## formation of the SF2Cl⁺/F⁻ ion pair in electron collisions with free SF3Cl molecules
CCSD(T)//ωB97X-D3(BJ) results
remark: not checked against measurements
thermochemical reaction threshold ΔE(0 K): 8.47 eV

## pre-reactive complex of the abstraction MoO2Cl2 + CH3 → MoO2Cl + CH3Cl in the gas phase, doublet spin state
PBE0-D3(BJ)//ωB97X-D3(BJ) results
remark: not checked against measurements
relative enthalpy at 298 K (vs. separated reactants): -8.7 kJ/mol